Calculated properties

Se₀.₃₁Ge₀.₂₇As₀.₂₃S₀.₁₉ glass by r2SCAN+rVV10 (remark: a learned potential made the glass) => cv (harmonic, 500 K) 0.360 kJ/(kg K), cv (harmonic, 600 K) 0.363 kJ/(kg K)
amorphous Mo51Y20Zr17Al12 by DFT-r2SCAN (remark: a learned potential made the glass) => cv (harmonic, 100 K) 0.193 kJ/(kg K), cv (harmonic, 150 K) 0.238 kJ/(kg K), cv (harmonic, 200 K) 0.259 kJ/(kg K), cv (harmonic, 250 K) 0.270 kJ/(kg K), cv (harmonic, 300 K) 0.276 kJ/(kg K), cv (harmonic, 400 K) 0.283 kJ/(kg K)